Computed values

Compound; Symmetry; Theory; Result
Ba2MnScSe5 (barium manganese scandium selenide); No. 36; r2SCAN+rVV10; K0 42 GPa
Pd(NH3)2(NO2)2; No. 2; r2SCAN+rVV10; "mean atoms-in-molecules (AIM) charge on Pd 0.81 e; mean atoms-in-molecules (AIM) charge on O -0.57 e; mean atoms-in-molecules (AIM) charge on N -0.32 e; mean atoms-in-molecules (AIM) charge on H 0.46 e"
Cr4SnSe8 (chromium tin selenide); No. 216; r2SCAN; density of states at the Fermi level 0.14 per eV per atom
intermetallic SrYAu2; No. 123; r2SCAN; density of states at the Fermi energy including spin-orbit interaction 0.70 per eV per atom
Ge2O3(SO4); No. 31; r2SCAN+rVV10 shifted to the HSE06 gap; "RI at 589 nm (along a) 1.63; refractive index n along [010] at λ = 589 nm 1.65; refractive index at 589 nm for light polarized along c 1.63"
Nb3ZnN (niobium zinc nitride); No. 63; r2SCAN; "EFG Vzz (Zn) -3.72 ×10²¹ V/m²; EFG asymmetry parameter η at the Zn site 0.82; size of the Zn NMR quadrupolar coupling CQ 11.0 MHz; highest nuclear quadrupole resonance frequency of zinc 2.99 MHz; EFG Vzz (N) -1.29 ×10²¹ V/m²; EFG asymmetry parameter η at the N site 0.49"
CuS2O5; No. 15; r2SCAN+rVV10; "rigidity modulus 9.6 GPa; elastic modulus 25.2 GPa; Poisson ratio 0.32; ρ 3.20 g/cm³; modulus of hydrostatic compression 21.0 GPa; universal anisotropy factor AU 3.4"
intermetallic ZrPd6Sn; No. 123; r2SCAN; "imaginary part of the dielectric constant due to interband transitions at 3 eV 14; imaginary part of the dielectric constant due to interband transitions at 5 eV 7.3"